DFT results

Sc2TiGa9 in P4/mmm by r2SCAN → imaginary part of the interband dielectric function at 0.5 eV 79, imaginary part of the interband dielectric function at 0.75 eV 35, imaginary part of the interband dielectric function at 1 eV 25, imaginary part of the interband dielectric function at 1.25 eV 24, imaginary part of the interband dielectric function at 1.5 eV 27, imaginary part of the interband dielectric function at 2 eV 36
Ru2Sn3 in Pcca by r2SCAN → imaginary part of the interband dielectric function at 3 eV 17, imaginary part of the interband dielectric function at 5 eV 19
Zr2TiAgO in P4/mmm by r2SCAN → imaginary part of the interband dielectric function at 0.5 eV 61, imaginary part of the interband dielectric function at 0.75 eV 43, imaginary part of the interband dielectric function at 1 eV 34, imaginary part of the interband dielectric function at 1.25 eV 26, imaginary part of the interband dielectric function at 1.5 eV 23, imaginary part of the interband dielectric function at 2 eV 21
MnRhZn2 in Fm-3m by r2SCAN → imaginary part of the interband dielectric function at 3 eV 11, imaginary part of the interband dielectric function at 5 eV 6.2
MgTiAl2 in P4/mmm by r2SCAN → imaginary part of the interband dielectric function at 3 eV 16, imaginary part of the interband dielectric function at 5 eV 14
Sr2AuGe2Si in Fmmm by r2SCAN → imaginary part of the interband dielectric function at 3 eV 12, imaginary part of the interband dielectric function at 5 eV 7.2
ordered La3GeTe0.5Se1.5 in C2/m by r2SCAN+rVV10 → imaginary part of the interband dielectric function at 0.5 eV 12, imaginary part of the interband dielectric function at 0.75 eV 3.6, imaginary part of the interband dielectric function at 1 eV 3.9, imaginary part of the interband dielectric function at 1.25 eV 7.2, imaginary part of the interband dielectric function at 1.5 eV 8.2, imaginary part of the interband dielectric function at 2 eV 7.1
La3Al4Ge6 in P-3m1 by r2SCAN → imaginary part of the interband dielectric function at 3 eV 16, imaginary part of the interband dielectric function at 5 eV 9.4
LaSc2Au4Zn in R-3m by r2SCAN → imaginary part of the interband dielectric function at 3 eV 7.5, imaginary part of the interband dielectric function at 5 eV 9.0
CuAs2Se in P3m1 by r2SCAN+rVV10 → imaginary part of the interband dielectric function at 0.5 eV 35, imaginary part of the interband dielectric function at 0.75 eV 19, imaginary part of the interband dielectric function at 1 eV 5.1, imaginary part of the interband dielectric function at 1.25 eV 4.6, imaginary part of the interband dielectric function at 1.5 eV 6.6, imaginary part of the interband dielectric function at 2 eV 10
Sc2PtP in Amm2 by r2SCAN → imaginary part of the interband dielectric function at 3 eV 15, imaginary part of the interband dielectric function at 5 eV 11
La2Pd2GeAs in P-6m2 by r2SCAN → imaginary part of the interband dielectric function at 0.5 eV 18, imaginary part of the interband dielectric function at 0.75 eV 25, imaginary part of the interband dielectric function at 1 eV 27, imaginary part of the interband dielectric function at 1.25 eV 20, imaginary part of the interband dielectric function at 1.5 eV 18, imaginary part of the interband dielectric function at 2 eV 12
Hf2Co in Fd-3m by r2SCAN → imaginary part of the interband dielectric function at 3 eV 18, imaginary part of the interband dielectric function at 5 eV 9.2
Ag5Zn in P-62m by r2SCAN → imaginary part of the interband dielectric function at 0.5 eV 46, imaginary part of the interband dielectric function at 0.75 eV 27, imaginary part of the interband dielectric function at 1 eV 21, imaginary part of the interband dielectric function at 1.25 eV 27, imaginary part of the interband dielectric function at 1.5 eV 15, imaginary part of the interband dielectric function at 2 eV 3.8
ScZr5C6 in C2/m by r2SCAN → imaginary part of the interband dielectric function at 3 eV 8.9, imaginary part of the interband dielectric function at 5 eV 8.2
SrSn2Se4 in Cmcm by r2SCAN+rVV10 → imaginary part of the interband dielectric function at 0.5 eV 22, imaginary part of the interband dielectric function at 0.75 eV 14, imaginary part of the interband dielectric function at 1 eV 7.7, imaginary part of the interband dielectric function at 1.25 eV 3.5, imaginary part of the interband dielectric function at 1.5 eV 2.9, imaginary part of the interband dielectric function at 2 eV 5.4